Simulation summary

At the PBEsol ΔSCF on r²SCAN+rVV10 geometries level, a surface Si atom (bonded to 3 Si, and to Cl of the adsorbate; 1.8 Å below the adsorbate-free surface's top heavy atom) beside reacted Cl2 (split into Cl (on Si) and Cl (with no bond to the surface)) on Si(100)-(2×1):H,NH2 with one of each on every dimer and all NH2 along the same edge of the row (θ = 0.85 nm⁻²) (remark: other products may be lower) shows a core-level Si 2p3/2 binding energy (from the vacuum level of the adsorbate-free surface, calibrated to one measured line) of 104.16 eV and a core-level Si 2p3/2 binding-energy shift (relative to the substrate's own line) of 0.77 eV.